formula; space group; functional; remark; result
C9H12CuN4O6; No. 2; hybrid DFT (HSE06); -; theoretical direct band gap 4.04 eV
C11H9Cl2NO5; No. 2; hybrid DFT (HSE06); -; "theoretical direct band gap 2.35 eV; theoretical electronic band gap Eg with SOC included 2.35 eV"
KNbO7Se2; No. 36; r2SCAN+rVV10; -; theoretical direct band gap 3.47 eV
Ba2CmSbO6; No. 148; hybrid DFT (HSE06); -; "theoretical direct band gap 4.75 eV; theoretical electronic band gap Eg with SOC included 3.98 eV"
C8H18Cl2N6O4Pt; No. 2; r2SCAN+rVV10; -; "theoretical direct band gap 3.33 eV; theoretical electronic band gap Eg with SOC included 3.14 eV"
KNbOBr2Cl2; C2; hybrid DFT (HSE06); -; "theoretical direct band gap 3.08 eV; theoretical electronic band gap Eg with SOC included 2.92 eV"
ThSO7Te; No. 14; DFT (r2SCAN); -; "theoretical direct band gap 4.84 eV; theoretical electronic band gap Eg with SOC included 4.71 eV"
FeNiCsF6; No. 74; hybrid DFT (HSE06); -; theoretical direct band gap 3.52 eV
SrBaNF; No. 160; hybrid DFT (HSE06); -; "theoretical direct band gap 2.98 eV; theoretical electronic band gap Eg with SOC included 2.78 eV"
BaDy2O4; Pnma; hybrid DFT (HSE06); 4f levels left out; theoretical direct band gap 4.75 eV
CoBaLiH6; No. 149; DFT (r2SCAN); -; theoretical direct band gap 1.97 eV
Li3RbSe2; No. 12; hybrid DFT (HSE06); -; "theoretical direct band gap 3.52 eV; theoretical electronic band gap Eg with SOC included 3.46 eV"